Computed values

* R-3m Y2C(0001) on Pn-3m Cu2O(111): r²SCAN+rVV10 with HSE06 band edges (remark: this method failed a lab check: a barrier's change between two metals on one substrate) barrier height ΦBn 0.51 eV, barrier height ΦBp 1.44 eV